At the r2SCAN+rVV10 level, initially bare In0.5Ga0.5As(110), after adsorbing 1.4 Cl per nm² (1.46 nm² cell) (remark: a rebuilt layer, which a real surface needn't reach; from a provisional projection; the alloy is an ordered stand-in) shows an ICOHP_avg,before of retained Ga–As back bonds for surface Ga that ends up bonded to 1 added Cl of -5.12 eV and a mean ICOHP of the intact Ga–As back bonds after modification, for surface Ga bonded to 1 added Cl of -4.79 eV.